DFT results

compound, symmetry, functional, result, observed
SrV2O4Se2, P21, r²SCAN, density 4.54 g/cm^3; energy above the convex hull of competing phases 98 meV/atom; cohesive energy 5.27 eV atom⁻¹; density of states at the Fermi energy 0.15 per eV per atom, -
Fe3C4H6S3, C2/m, PBEsol, density 2.64 g/cm^3; energy above the convex hull of competing phases 16 meV/atom; density of states at the Fermi energy 0.17 per eV per atom, -
BaTi5GaN2, P-1, r²SCAN, density 4.80 g/cm^3; energy above the convex hull of competing phases 91 meV/atom; cohesive energy 5.26 eV atom⁻¹; density of states at the Fermi energy 0.60 per eV per atom, -
MnZn2, Fd-3m, r²SCAN, density 7.14 g/cm^3; energy above the convex hull of competing phases 7 meV/atom; cohesive energy 2.16 eV atom⁻¹; density of states at the Fermi energy 0.25 per eV per atom, -
MnFeCo2, Pmm2, OFR2, density 9.07 g/cm^3; density of states at the Fermi energy 1.10 per eV per atom, -
aluminum phosphate-20, -, r2SCAN+rVV10, density 1.78 g/cm^3; energy above the convex hull of competing phases 42 meV/atom; cohesive energy 5.96 eV atom⁻¹, AlPO4 (P3121): density 2.57 g/cm³ (printed as specific gravity)
Ca4SnBi4, R3m, r²SCAN, density 6.13 g/cm^3; cohesive energy 3.07 eV atom⁻¹; density of states at the Fermi energy 0.171 per eV per atom, -
TaMo2N3, C2/m, r²SCAN, density 10.09 g/cm^3; cohesive energy 6.24 eV atom⁻¹; density of states at the Fermi energy 0.335 per eV per atom, -
Sr3BiO5, P1, r²SCAN, density 5.97 g/cm^3; energy above the convex hull of competing phases 28 meV/atom; cohesive energy 4.85 eV atom⁻¹, -
ScIn3O3, C2/m, r²SCAN, density 6.16 g/cm^3; energy above the convex hull of competing phases 105 meV/atom; cohesive energy 4.76 eV atom⁻¹; density of states at the Fermi energy 0.13 per eV per atom, -
Ag2PtZrO5, Pmn21, r²SCAN, density 7.99 g/cm^3; energy above the convex hull of competing phases 73 meV/atom; cohesive energy 4.92 eV atom⁻¹, -
LiLuPtSn, F-43m, r2SCAN+rVV10, density 11.55 g/cm^3; energy above the convex hull of competing phases -39 meV/atom; cohesive energy 4.94 eV atom⁻¹, -